## (10$\bar{1}$4)-oriented FeCl$_2$ surface, reaction Fe* + 2 Cl* + en(g) → Fe vacancy + FeCl2(en)(g) (en = ethylenediamine) at a top Fe atom (originally bonded to 5 Cl), surface area of 1.50 nm² per cell
r²SCAN+rVV10 results
remark: not checked against measurements; includes a rearrangement of the surface; the vacancy's form may be peculiar to r2SCAN+rVV10
overall reaction energy per removed atom: 0.26 eV